DFT results

trigonal lithium zirconium nitride in P-3m1, #164, gap: HSE06, wavelength: 589, thickness: 500
functional: r2SCAN
theoretical Kane energy at the minimum direct band gap: 2.09 eV

rutile tin dioxide, gap: G0W0, wavelength: 589, thickness: 500
functional: r2SCAN
theoretical Kane energy at the minimum direct band gap: 0.00 eV

orthorhombic tantalum pentoxide in Pmmn, #59, gap: HSE06, wavelength: 589, thickness: 500
functional: r2SCAN
theoretical Kane energy at the minimum direct band gap: 0.00 eV

chalcopyrite copper aluminum disulfide in I-42d, #122
functional: r2SCAN+rVV10
theoretical Kane energy at the minimum direct band gap: 0.00 eV

orthorhombic PbTi2O6 in Pbcn, #60, gap: HSE06, wavelength: 589, thickness: 500
functional: r2SCAN
theoretical Kane energy at the minimum direct band gap: 0.03 eV

monoclinic Mg2CdTe3 in Cc, #9
functional: r2SCAN
theoretical Kane energy at the minimum direct band gap: 7.84 eV

beta-gallium oxide
functional: r2SCAN
theoretical Kane energy at the minimum direct band gap: 2.39 eV

brookite (titanium dioxide), gap: G0W0, wavelength: 589, thickness: 500
functional: r2SCAN
theoretical Kane energy at the minimum direct band gap: 0.00 eV

Cu2ZnIn2S5 in Cm
functional: r2SCAN+rVV10
theoretical Kane energy at the minimum direct band gap: 0.71 eV

InAlN2 in Pmc21
functional: r2SCAN+rVV10
theoretical Kane energy at the minimum direct band gap: 2.62 eV

tetragonal SnGeO4 in I4_1md, #109
functional: r2SCAN
theoretical Kane energy at the minimum direct band gap: 0.00 eV

SrGe2O5 in Pbam
functional: r2SCAN
theoretical Kane energy at the minimum direct band gap: 0.00 eV